Calculated properties

formula & space group & method & result \\
\hline
YAu3P2 & P21/m & r²SCAN+rVV10 & E_f -0.5 eV per atom \\
Zr-Ta-Mn compound Zr₂Ta₂Mn₃ & P3m1, trigonal & r²SCAN & net magnetization 0.3 Bohr magnetons per atom \\